Simulation summary

[optB88-vdW//rev-vdW-DF2] SiCl₄(ads) on Si-terminated t-WSi₂(112) (O precoverage = 12.1 nm⁻²), in-plane cell area 1.24 nm² (remark: the same calculation in rev-vdW-DF2 missed its lab check on clean surfaces; the surface itself rearranges; may include a further rebuilding of the surface): E_ads (negative if bound) = -0.64 eV, shift in adsorption energy vs. the clean surface (positive if weaker) = -0.12 eV
[rev-vdW-DF2] H2O adsorbed on Mo(110) precovered with 5.3 Cl per nm², 1.12 nm² cell (remark: this method missed its lab check on clean surfaces): E_ads (negative if bound) = -0.60 eV, shift in adsorption energy vs. the clean surface (positive if weaker) = 0.08 eV
[optB88-vdW//rev-vdW-DF2] N2H4 adsorbed on Ir(211) precovered with 9.1 NH per nm², 1.09 nm² cell (remark: the same calculation in rev-vdW-DF2 missed its lab check on clean surfaces): E_ads (negative if bound) = -1.26 eV, shift in adsorption energy vs. the clean surface (positive if weaker) = 0.76 eV
[RPBE-D3//r2SCAN+rVV10] W(CO)6 adsorbed on hydroxylated rutile SnO2(110), with 4.7 terminal OH and 4.7 bridging OH per nm², coverage 0.78 per nm², intact (remark: not checked against measurements; depends on the slab's thickness): adsorption energy E_ads (negative = exothermic) = -0.40 eV
[HSE06-D3//r2SCAN+rVV10] Mo(CO)₆ on an a-HfO₂ slab with a surface density of 6.7 F per nm², intact molecule, surface coverage 0.84 nm^-2 (remark: not checked against measurements; one small patch, and a learned potential made the glass; the surface is metastable, as it has a lower form): adsorption energy E_ads (negative = exothermic) = -1.00 eV
[RPBE//rev-vdW-DF2] chd adsorbed on Ru(0001) precovered with 3.1 Me-amd per nm², 1.59 nm² cell, Me-amd: N,N'-dimethylacetamidinate, chd: 1,3-cyclohexadiene (remark: the same calculation in rev-vdW-DF2 missed its lab check on clean surfaces): E_ads (negative if bound) = 0.20 eV
[r2SCAN+rVV10//rev-vdW-DF2] MoF₅ adsorbed on the Si-terminated Mo₃Si(110) surface pre-covered by 7.4 Cl nm⁻², in-plane cell area 1.35 nm² (remark: the same calculation in rev-vdW-DF2 missed its lab check on clean surfaces; the layer rearranges into a higher form than its reference, and a lower one may exist; it may split as it lands): E_ads (negative if bound) = -1.55 eV
[rev-vdW-DF2//r2SCAN+rVV10] B2H6 adsorbed on Si(111), with one Cl on each top Si atom, coverage 0.87 per nm², intact (remark: not checked against measurements): adsorption energy E_ads (negative = exothermic) = -0.18 eV
[ωB97M-V//r2SCAN+rVV10] RuCp2 adsorbed on Ge(110), with one H on each top Ge atom, coverage 0.74 per nm², intact (remark: not checked against measurements): adsorption energy E_ads (negative = exothermic) = -0.49 eV
[RPBE-D3//r2SCAN+rVV10] PH₃ adsorbed on clean zinc-blende ZnS(110), intact molecule, surface coverage 0.82 nm^-2 (remark: the same calculation in r2SCAN+rVV10 missed its lab check): adsorption energy E_ads (negative = exothermic) = -0.66 eV
[rev-vdW-DF2] I adatom on Rh(111) precovered with 9.9 F atoms per nm², in-plane cell area 1.01 nm² (remark: this method missed its lab check on clean surfaces): E_ads (negative if bound) = -2.95 eV, shift in adsorption energy vs. the clean surface (positive if weaker) = 0.44 eV
[vdW-DF2] TDMAS on bare Al(111), intact molecule, surface coverage 0.91 nm^-2 (remark: the same calculation in r2SCAN+rVV10 missed its lab check): adsorption energy E_ads (negative = exothermic) = -0.61 eV
[ωB97M-V//r2SCAN+rVV10] F₂ on GaN(0001) terminated by a 3:1 mix of NH₂ and NH₃ on the top Ga atoms, intact molecule, surface coverage 0.95 nm^-2 (remark: not checked against measurements; the slab has an unscreened polarization field; at best metastable, as a reacted form is lower in r2SCAN+rVV10): adsorption energy E_ads (negative = exothermic) = 0.00 eV
[RPBE//rev-vdW-DF2] SiCl₄ adsorbed on the CH₃-precovered Si-terminated NiSi₂(111) surface (3.5 CH₃/nm²), in-plane cell area 1.15 nm² (remark: the same calculation in rev-vdW-DF2 missed its lab check on clean surfaces): E_ads (negative if bound) = 0.17 eV, shift in adsorption energy vs. the clean surface (positive if weaker) = -0.06 eV
[RPBE-D3//r2SCAN+rVV10] ZrCl4 adsorbed on β-Si3N4(10-10) with 4.5 NH2 and 4.5 NH per nm², coverage 0.76 per nm², intact (remark: not checked against measurements): adsorption energy E_ads (negative = exothermic) = -1.88 eV
[rev-vdW-DF2//r2SCAN+rVV10] ClF₃ on clean hexagonal La₂O₃(0001), intact molecule, surface coverage 0.83 nm^-2 (remark: not checked against measurements; at best metastable, as a reacted form is lower in r2SCAN+rVV10): adsorption energy E_ads (negative = exothermic) = -1.89 eV
[HSE06-D3//r2SCAN+rVV10] ZnEt2 adsorbed on GaAs(100)-(2×2), ending in As-S pairs, intact molecule, surface coverage 0.78 nm^-2 (remark: not checked against measurements; at best metastable, as a reacted form is lower in r2SCAN+rVV10): adsorption energy E_ads (negative = exothermic) = -0.96 eV
[r2SCAN+rVV10//rev-vdW-DF2] SiBrI₃ adsorbed on tetragonal MoSi₂(110) with mixed Mo/Si termination (remark: the same calculation in rev-vdW-DF2 missed its lab check): E_ads (negative if bound) = -3.04 eV, formation energy with HBr(g), SiH₄(g), HI(g) and H₂(g) as reference species = -5.88 eV
[optB88-vdW//rev-vdW-DF2] SiH2Cl2 adsorbed on Ni/Si-terminated NiSi(111) precovered with 6.9 Cl per nm², 1.16 nm² cell (remark: the same calculation in rev-vdW-DF2 missed its lab check on clean surfaces): E_ads (negative if bound) = -0.50 eV, shift in adsorption energy vs. the clean surface (positive if weaker) = -0.01 eV
[RPBE//rev-vdW-DF2] Al(C₂H₅)₃ on Al/Co-terminated CoAl(110) in the presence of preadsorbed CO (4.4 × 10¹⁴ cm⁻²), in-plane cell area 0.91 nm² (remark: the same calculation in rev-vdW-DF2 missed its lab check on clean surfaces; a bond is so stretched that an adsorbate may be little more than its pieces; a pose with a barely broken bond is lower; an adsorbed state may be short-lived; it may split as it lands): E_ads (negative if bound) = 0.69 eV, shift in adsorption energy vs. the clean surface (positive if weaker) = 0.94 eV
[r2SCAN+rVV10] InMe3 adsorbed on hydroxylated tetragonal SrTiO3(001), SrO-ended, with 3.3 OH that bridge two Sr and 3.3 lattice OH per nm², intact molecule, surface coverage 0.83 nm^-2 (remark: not checked against measurements; the real surface's reconstruction is left out; the surface is metastable, as it has a lower form; a bond of the surface opens): adsorption energy E_ads (negative = exothermic) = -1.77 eV
[rev-vdW-DF2] SiF4 adsorbed on Si-terminated PtSi(011) (axes b < a < c) precovered with 10.1 Si per nm², 1.58 nm² cell (remark: this method missed its lab check on clean surfaces): E_ads (negative if bound) = -0.24 eV, shift in adsorption energy vs. the clean surface (positive if weaker) = -0.02 eV
[r2SCAN+rVV10//rev-vdW-DF2] HN(CH3)2 adsorbed on Pt(111) (remark: the same calculation in rev-vdW-DF2 missed its lab check): E_ads (negative if bound) = -1.76 eV, E_f [CH₄(g)/NH₃(g)/H₂(g) reference] = 0.36 eV
[optB88-vdW//rev-vdW-DF2] Ru(acac)2(CO)2 adsorbed on Al/Ru-terminated RuAl(110), acac: acetylacetonate (remark: the same calculation in rev-vdW-DF2 missed its lab check): E_ads (negative if bound) = -3.01 eV, ΔE_form (ref. Ru(s), CH₄(g), H₂O(g), H₂(g)) = 10.77 eV
[vdW-DF2] O3 adsorbed on Cu(100), with half a layer of Cl in fourfold hollows (c(2×2)), coverage 0.99 per nm², intact (remark: not checked against measurements; at best metastable, as a reacted form is lower in r2SCAN+rVV10; a bond of the surface opens): adsorption energy E_ads (negative = exothermic) = -0.88 eV
[r2SCAN+rVV10//rev-vdW-DF2] CH₃F adsorbed on the Hf/N-terminated HfN(100) surface (remark: the same calculation in rev-vdW-DF2 missed its lab check): E_ads (negative if bound) = -0.61 eV, E_f [CH₄(g)/HF(g)/H₂(g) reference] = 0.59 eV
[r2SCAN+rVV10//rev-vdW-DF2] SiH₃N(CH₃)₂* on Co/Si-terminated CoSi(100) with Si* preadsorbed at 13.7 nm⁻², in-plane cell area 1.17 nm² (remark: the same calculation in rev-vdW-DF2 missed its lab check on clean surfaces; the slab's lower magnetic state isn't used): E_ads (negative if bound) = -1.07 eV
[optB88-vdW//rev-vdW-DF2] AlH(CH₃)₂* on Al/Ni-terminated NiAl(110) with Ni* preadsorbed at 22.4 nm⁻², in-plane cell area 0.94 nm² (remark: the same calculation in rev-vdW-DF2 missed its lab check on clean surfaces; the surface itself rearranges; the program warned about an electronic state; the layer rearranges into a higher form than its reference, and a lower one may exist; an adsorbed state may be short-lived; it may split as it lands): E_ads (negative if bound) = -2.85 eV, shift in adsorption energy vs. the clean surface (positive if weaker) = -1.12 eV
[rev-vdW-DF2//r2SCAN+rVV10] adsorbed CO₂ on clean InP(110), intact molecule, surface coverage 0.68 nm^-2 (remark: the same calculation in r2SCAN+rVV10 missed its lab check): adsorption energy E_ads (negative = exothermic) = -0.27 eV
[vdW-DF2] BCl3 adsorbed on bare Au(111), coverage 0.86 per nm², intact (remark: the same calculation in r2SCAN+rVV10 missed its lab check; the real surface's reconstruction is left out): adsorption energy E_ads (negative = exothermic) = -0.36 eV
[optB88-vdW//rev-vdW-DF2] CH2NCCH adsorbed on Al/Cu-terminated θ-CuAl2(101) (remark: the same calculation in rev-vdW-DF2 missed its lab check): E_ads (negative if bound) = -2.63 eV, E_f [CH₄(g)/NH₃(g)/H₂(g) reference] = 4.50 eV
[optB88-vdW//rev-vdW-DF2] Si3H8 adsorbed on Ru/Si-terminated CsCl-type RuSi(110) precovered with 2.1 tmm per nm², 0.97 nm² cell, tmm: trimethylenemethane (remark: the same calculation in rev-vdW-DF2 missed its lab check on clean surfaces; an adsorbate has partly split; it may split as it lands): E_ads (negative if bound) = -3.30 eV, shift in adsorption energy vs. the clean surface (positive if weaker) = 0.18 eV